- BeMgSn2P4 (I-42m): PBEsol bulk modulus B0 70 GPa
- SrAgZn2Sn (Imm2): r²SCAN electrical resistivity at 300 K 24.7 μΩ cm